DFT results

- substrate-free ZrO2 film with a thickness of 6 cation layers, cut parallel to the (010) plane of the polar Pca21 crystal, polar axis along [001], (1×2) surface cell, no adsorbates: one-shot HSE06 on r2SCAN+rVV10 orbitals and geometries (remark: not checked against measurements; the k-mesh can miss a band edge) ionisation potential referenced to the higher of the two faces' vacuum levels 8.82 eV, ionisation energy I measured to the lower of the slab's two vacuum levels 8.12 eV, EEA on the high-vacuum-level side of the film 3.55 eV, EA (lower-vacuum-level face) 2.85 eV, theoretical bandgap (counting any surface states) 5.27 eV
- decomposition of adsorbed Nb(cyclo[CCHCHCHCH])(CO)4 to adsorbed Nb(CO)4 and adsorbed cyclo[CCHCHCHCH] on the silicon-terminated (10-12) surface of NbSi2: r2SCAN+rVV10//rev-vdW-DF2 (remark: this method puts whole depositions too far uphill; the surface itself rearranges) reaction energy at infinite separation of the adsorbed species -0.92 eV
- CdS (space group P6_3mc), Te replacing S at the I2 fault, (0001) plane,, q = 0: r²SCAN (remark: not checked against measurements) segregation energy at the site closest to the fault plane (negative = bound) -0.026 eV, Δγ per 1% of sites (dilute random solution estimate) -0.3 mJ/m²
- perovskite SrTiO3, (111) film clamped to the lattice of SrVO3, space group P-1, pseudocubic axes a ≤ b ≤ c: r2SCAN+rVV10 (remark: not checked against measurements) lattice parameter along the a axis 3.856 Å, b 3.859 Å, cell length c 3.870 Å, V per formula unit 57.55 Å3, average cation–anion–cation bond angle between linked octahedra 171.4 degrees, greatest deviation of any interaxial angle from 90° 1.4 degrees
- amorphous InGaZnO4 of low density (4.75 g/cm³), Ga atom (bonded to 4 O at 1.84 to 1.85 Å), defect-free, quenched sample 1: HSE06 on r2SCAN geometries (remark: such values missed their lab check; a learned potential made the glass) ⁷¹Ga quadrupolar coupling constant C_Q -6.4 MHz
- clean Ta(110), ordered monolayer of the thiol C6H6S (R-SH → RS* + ½ H2, R = phenyl), Γ = 3.72 molecules nm⁻², 2/cell: optB88-vdW on rev-vdW-DF2 geometries (remark: not checked against measurements; noisy by about 0.05 eV) work function Φ of the uncoated substrate 4.99 eV
- bare C54-TiSi2(001), reaction Hf(OiPr)4 → Hf(OiPr)3* + OiPr* (with further changes of bonds; Hf(OiPr)4 = tetraisopropoxohafnium), 1.57 nm² cell: rev-vdW-DF2//r2SCAN+rVV10 (remark: r2SCAN+rVV10 missed its lab check on barriers; a higher saddle may lie on the way; a lower path may exist; other bonds change too; the slab has a lower form) ETS relative to the separated reactants -3.13 eV
- a-SiN:H with 20 at.% H (Si44N62H26 model), one H2O molecule, min.-energy site, 1 cell, d(center–nearest atom) = 2.13 Å in pristine glass, min. contact d(H···N) = 1.90 Å: rev-vdW-DF2 on r2SCAN+rVV10 geometries (remark: not checked against measurements; the glass is a bond-switching model; for the intact gas, which may also react with the glass) dissolution energy (referenced to the free gas, negative if favorable) -0.86 eV